Calculated properties

formula	space group	theory	result
Ag$_{3}$CuIn$_{4}$Te$_{8}$	P$\bar{4}$	B1WC	calculated lowest direct band-gap energy E$_{dir}$ 0.924 eV
RaPdCl$_{6}$	R$\bar{3}$m	HSE	calculated lowest direct band-gap energy E$_{dir}$ 2.070 eV; m$_{h}$* (harmonic average over directions) 1.708 m_e
Ti$_{2}$PtNiSi$_{2}$	R3m	HSE	calculated lowest direct band-gap energy E$_{dir}$ 1.796 eV; median energy of optical transitions 3.498 eV
C$_{6}$H$_{6}$N$_{2}$O$_{2}$Te	P$\bar{1}$	DD-r2SCANH	calculated lowest direct band-gap energy E$_{dir}$ 4.239 eV